Simulation summary

## gaseous Mg(OH)(hfac)⁻, doublet, anion of: (hexafluoroacetylacetonato)(hydroxo)magnesium
ωB97X-D3(BJ) results
shortest centre–ligand Mg–O bond distance: 1.843 angstrom
longest centre–ligand distance r_max(Mg–O): 1.912 angstrom
smallest oxygen–magnesium–oxygen angle: 100 degrees
largest O–Mg–O bond angle: 131 degrees